Calculations on Hf₂₉MnN₄₀ (Cm, no. 8) with r2SCAN meta-GGA yield an E_f of -1.78 eV per atom.